Calculated properties

In5P3S3 (space group Pmm2) by r²SCAN+rVV10 -> m*h,a 0.57 m_0, hole mass parallel to the c-axis 5.5 m_0
gallium vanadium bromide (Ga2VBr8) (space group C2/m) by r²SCAN+U+rVV10 -> b-axis hole effective mass 23 m_0
Rb2AuNbS4 (space group Fddd) by r²SCAN+rVV10 -> hole mass parallel to the c-axis 0.90 m_0, m*h,a 1.0 m_0, b-axis hole effective mass 3.2 m_0
rubidium nickel iodide (RbNiI3) (space group P6_3/mmc) by r²SCAN+U+rVV10 -> in-plane (ab) hole effective mass 0.86 m_0, hole mass parallel to the c-axis 1.4 m_0